DFT results

r2SCAN run on Cd₄BiTeSBr (I4̄m2, #119) finished: mass density = 7.098 g/cm3, mean nearest-neighbour distance = 2.853 Å, cell parameter a = 5.901 Å, unit cell dimension c = 12.07 Å, ⟨d⟩ from the Cd site to its 6 NNs = 2.979 Å
PBEsol run on Nb₂NiPt₃ (C2, #5) finished: mass density = 15.40 g/cm3, mean nearest-neighbour distance = 2.739 Å, cell parameter a = 4.778 Å, b-axis lattice constant = 8.322 Å, unit cell dimension c = 4.769 Å, β angle of the conventional unit cell = 109.4 degrees
r2SCAN run on Ti₂HfMo₂ (R3̄m, #166) finished: mass density = 8.980 g/cm3, mean nearest-neighbour distance = 2.669 Å, cell parameter a = 4.573 Å, unit cell dimension c = 14.28 Å, ⟨d⟩ from the Hf site to its 14 NNs = 3.013 Å
r2SCAN run on Co₅IrNi₂Si₄ (I4̄2m, #121) finished: mass density = 8.045 g/cm3, mean nearest-neighbour distance = 2.267 Å, cell parameter a = 5.288 Å, unit cell dimension c = 10.58 Å, average bond length from Ir to its 4 closest atoms = 2.331 Å, average bond length from Co to its 4 closest atoms = 2.283 Å